DFT results

r²SCAN predicts that tetragonal Zr2Ti3Si4 (zirconium titanium silicide) (space group P4_12_12, no. 92) has a net magnetic moment of 0.00 μB/atom.

r²SCAN gives orthorhombic intermetallic TiNi8Zn3 (space group Pmma, no. 51) (remark: the magnetic order is undecided) a net magnetic moment of 0.06 μB/atom.

r²SCAN predicts that tetragonal ditungsten boride (W2B) (space group I4/mcm, no. 140) has a net magnetic moment of 0.00 μB/atom.

r²SCAN predicts that monoclinic Y2ScHf2Ge4 (yttrium scandium hafnium germanide) (space group P2_1/c, no. 14) has a net magnetic moment of 0.00 μB/atom.

r2SCAN+U predicts that Ti7O9 (space group C2/m) has a net magnetic moment of 0.00 μB/atom.

HSE predicts that Cs2Cu2ThS4 (space group C2/m) has a net magnetic moment of 0.00 μB/atom.

vdW-DF3-opt2 predicts that orthorhombic tin monotelluride (SnTe) (space group Pnma, no. 62) has a net magnetic moment of 0.00 μB/atom.

r2SCANh gives orthorhombic Cs3NaCu2Te2S (space group Cmcm, no. 63) a net magnetic moment of 0.00 μB/atom.